Crystal, Symmetry, Theory, Result
Co₁₅Cr₂Y₂, R3̄m, DFT-r2SCAN, NN Cr–Cr separation 1.91 Å; NN Co–Co separation 2.39 Å; closest Y–Co contact distance 2.91 Å
Bi₂CeCs₃S₆, C2/m, r²SCAN+rVV10, average partial charge on cesium by Bader partitioning 0.79 e; average partial charge on cerium by Bader partitioning 1.88 e; average partial charge on bismuth by Bader partitioning 1.38 e; average partial charge on sulfur by Bader partitioning -1.17 e